AgF (space group P63/mcm)
functional: r2SCAN+SOC
r2SCAN+SOC band gap: 0.59 eV
measured: AgF (phase not stated): band gap 2.8 eV (single crystal, indirect)

Cs2K2BeAs2 (space group R-3m)
functional: r2SCAN+SOC
r2SCAN+SOC band gap: 1.50 eV

RbCdB3O6 (space group C2/c)
functional: r2SCAN+SOC
r2SCAN+SOC band gap: 4.33 eV

C8H18N8O4S2 (space group P21/c)
functional: r2SCAN+SOC
r2SCAN+SOC band gap: 3.63 eV

ε-lutetium sulfide
functional: r2SCAN+SOC
r2SCAN+SOC band gap: 2.81 eV
measured: band gap 3.18 eV (corundum)

Cs3LaAc2O6 (space group C2/m, no. 12)
functional: r2SCAN+SOC
r2SCAN+SOC band gap: 2.72 eV

NaLi3FeH6 (space group R-3m, no. 166)
functional: r2SCAN+SOC
r2SCAN+SOC band gap: 1.97 eV

Ba2CaRe2N6 (space group C2/m, no. 12)
functional: r2SCAN+SOC
r2SCAN+SOC band gap: 1.97 eV

BaHfSe3 (space group C2/c, no. 15)
functional: r2SCAN+SOC
r2SCAN+SOC band gap: 0.07 eV

K2CaHfSe4 (space group P2/m)
functional: r2SCAN+SOC
r2SCAN+SOC band gap: 1.18 eV

NaCa2ScTe4 (space group P2/m)
functional: r2SCAN+SOC
r2SCAN+SOC band gap: 0.50 eV

Cd4TeSe3 (space group P-43m, no. 215)
functional: r2SCAN+SOC
r2SCAN+SOC band gap: 0.82 eV

CsAl(SeO4)2 (space group P-3, no. 147)
functional: r2SCAN+SOC
r2SCAN+SOC band gap: 4.56 eV

AcTc2O8Br (space group C2/m, no. 12)
functional: r2SCAN+SOC
r2SCAN+SOC band gap: 2.21 eV

RbP7 (space group Pbcm)
functional: r2SCAN+SOC
r2SCAN+SOC band gap: 1.43 eV

Bi2SeS2 (space group R-3m, no. 166)
functional: r2SCAN+SOC
r2SCAN+SOC band gap: 0.40 eV